Simulation summary

NbNi₃ (Pm3̄n, #223); MS1; E_form -0.20 eV/atom [experiment: NbNi3 (δ): formation enthalpy -130 kJ/mol]
Ti₂WPd (P4/mmm, #123); N12; E_form -0.32 eV/atom